Calculated properties

[vdW-DF2] La3Rh2In3 in P-1, neutral La vacancy (14-fold site), 32-atom cell: density of electronic states g(E) within roughly 0.4 eV on either side of the Fermi level = 0.637 states/eV per atom